Computed values

Compound & Space group & Case & Method & Remark & Result \\
\hline
full-Heusler MnCo$_2$Si(110) surface & - & 7.8 Å film & DFT-LDA & doubtful & density of states within about 0.2 eV of the Fermi level 0.723 states/eV per atom; spin polarisation near the Fermi level 24.89 % \\
CaPbB4C4 & I422, No. 97 & (100) facet, 8.1 Å film & DFT (PBE) & - & electron affinity 4.0 eV \\
zinc-blende InAs & F-43m & neutral In-on-As antisite, 32-atom cell & DFT (r2SCAN) & doubtful: the moment doesn't fit the electron count, so bands are partly filled on this k-mesh & theoretical gap between filled and empty levels 0.000 eV \\
SnAl$_3$ & I4/mmm & neutral tin vacancy (V$_{\mathrm{Sn}}$), 32-atom cell, Al-rich & PET-MAD-S 1.6 (machine-learned potential) & - & defect formation energy 0.8 eV \\
yuanjiangite (SnAu) & - & cadmium-for-tin substitution (Cd$_{\mathrm{Sn}}$), 1 in 16 & DFT (PBE) & - & substitution energy 0.1 eV \\
GeSb2Se4 & R3m & sheet, 1 layer & LAK & doubtful & electron affinity 4.4 eV \\
Se2S7 & P1 & - & HSE06@PBE & - & theoretical band gap 2.3 eV \\
Al$_2$CrMnO$_4$Cl$_4$ & Fmm2 & - & DFT-LDA & - & net moment 0.6 μB/atom \\